## LaIrSi₃ (No. 107), neutral O interstitial (Oᵢ), 25-atom cell, from the pure elements
PBEsol results
energy of formation: -2.80 eV

## SbBiSeTe2 (R3m)
PBE+D3(BJ) results
lattice parameter a: 4.244 angstrom
c-axis lattice parameter: 29.51 angstrom
mass per unit volume: 7.196 g/cm³
average distance from each atom to its closest neighbor: 3.018 angstrom
average interlayer spacing: 9.836 angstrom

## Pb₃S₂Se (No. 65)
PBE results
lattice parameter a: 6.081 angstrom
unit cell dimension b: 18.25 angstrom
c-axis lattice parameter: 6.081 angstrom

## K₄I₂BrCl (No. 139)
PET-OMat-S (machine-learned potential) results
Debye temperature ΘD from the average sound velocity: 143.3 K

## (1 1 1)-oriented TiGa₃ surface (No. 221), 4.5 Å film
WC results
theoretical electronic band gap: 0.00 eV
expt.: bulk TiGa3 (tetragonal, I4/mmm): band gap = 0 eV (a metal, no gap)

## NbMoSe₄ (No. 187), substitutional Sb impurity at the Se site (Sb_Se) (next to 3 Mo), 25% Sb
LDA (VWN) results
density of electronic states g(E) within roughly 0.4 eV on either side of the Fermi level: 0.760 states/eV per atom

## SrH₄O₃ (No. 26)
PBE+D3(BJ) results
ΔHf: -1.62 eV per atom
expt.: formation enthalpy = -302.3 kcal/mol (298 K)

## ordered Ge₀.₅Si₀.₅O₂ (No. 5), substitutional N impurity at the O site (N_O) (site 2 of 5), 6.25% N
PBE results
lattice parameter a: 7.075 angstrom
unit cell dimension b: 7.952 angstrom
c-axis lattice parameter: 7.095 angstrom
average of the 2 shortest interatomic distances from the doping site: 1.716 angstrom
volumetric strain based on volume per atom: -0.187 %

## ordered W₀.₅Mo₀.₅Te₂ (No. 8)
GLLB-SC results
remark: doubtful
average electron effective mass: 0.46 mₑ

## (1 1 1)-oriented L12 Fe₃Ni surface, 8.0 Å film
PBEsol results
magnetic moment: 1.99 Bohr magnetons per atom

## SnPt₂S₂Te₃Se, atomically thin sheet
LAK results
enthalpy of mixing from the two-dimensional end members SnPt₂S₂Se₄ and SnPt₂S₂Te₄ of the same structure type: 4.428 meV per atom

## Sb₂SSeTe, atomically thin sheet
PBEsol results
lattice parameter a: 4.033 angstrom
geometric thickness (center to center of the outermost atoms): 6.819 angstrom

## (1 0 0)-oriented CuBiOTe surface (No. 129), 10.0 Å film
PBE+rVV10L results
remark: doubtful
density of electronic states g(E) within roughly 0.2 eV on either side of the Fermi level: 0.092 states/eV per atom

## LiCuS2 (Pnnm), (100) surface, 11.7 Å film
PBEsol results
average distance from each atom to its closest neighbor: 2.290 angstrom
film thickness t from the outermost nuclear positions: 10.99 angstrom
closest atom–atom distance: 2.207 angstrom

## ZrTa₂C₃ (No. 59)
PBE results
lattice parameter a: 3.213 angstrom
unit cell dimension b: 4.558 angstrom
c-axis lattice parameter: 9.649 angstrom

## (1 1 0)-oriented B2 MnPd surface, 17.4 Å film
PBEsol results
remark: not the ground state; doubtful: differences from other cells or methods may come from unequal k-meshes, smearings or other settings
maximum local spin moment: 3.992 μB

## AgAl (No. 166)
r²SCAN results
remark: doubtful
Fermi-surface average of vF: 9.029 10⁵ m/s

## Ta₃MoS₈, atomically thin sheet
PBEsol results
ΔHf: -1.07 eV per atom

## CuO (No. 131), substitutional N impurity at the O site (N_O), 25% N
LDA (VWN) results
density of electronic states g(E) within roughly 0.4 eV on either side of the Fermi level: 0.455 states/eV per atom

## NbC, (110) surface slab, about 13 Å thick, with V for the outermost Nb
PBE results
work function: 4.26 eV

## HfS₃, substitutional As impurity at the S site (As_S) (4-fold site) in a sheet, 8.33% As
HSE06 results
theoretical largest energy gap near the Fermi level: 0.520 eV
theoretical gap between the highest occupied and lowest unoccupied levels: 0.000 eV

## TiTaC (No. 74)
PBE results
density of electronic states g(E) within roughly 0.4 eV on either side of the Fermi level: 0.615 states/eV per atom

## (1 1 0)-oriented tetragonal NiZn surface, 7.5 Å film
PBEsol results
average distance from each atom to its closest neighbor: 2.445 angstrom
film thickness t from the outermost nuclear positions: 5.815 angstrom
closest atom–atom distance: 2.407 angstrom

## Mo2CuAl5 (P4/mmm), neutral Cu-on-Mo antisite (next to 12 Al), 32-atom cell, from the pure elements
PET-MAD-S 1.6 (machine-learned potential) results
energy of formation: 1.39 eV